Computed values

amorphous MgSiO3, reaction Mg-O + H2O → Mg-OH + H-O of one molecule with one Mg-O bond, at one 2.35 Å bond picked as typical, with the attacked Mg bonded to 6 O, and the leaving O to 1 Si and 3 Mg at angles of 79°, 113° and 126° to the bond by r2SCAN+rVV10 (remark: this method missed its lab check on reaction energies; a learned potential made the glass; other bonds change too; the search is unsure in glasses with a metal; the molecule falls apart with no barrier) => Gibbs free energy of reaction at 25 °C with each gas at 1 bar 0.82 eV, Gibbs free energy of reaction at 400 °C with each gas at 1 bar 1.48 eV, Gibbs free energy of reaction at 900 °C with each gas at 1 bar 2.34 eV